{"compound": "Ta", "space_group": "Im-3m", "system": "Si on Ta's site at the ⟨100⟩ edge dislocation, Burgers vector ⟨100⟩, line along ⟨011⟩, glide plane (011), one defect per 9.3 Å of line", "method": "DFT (PBEsol)", "bulk value of the shortest Si bond length [Å]": 2.82, "Löwdin partial charge of Si in bulk material [e]": -0.32}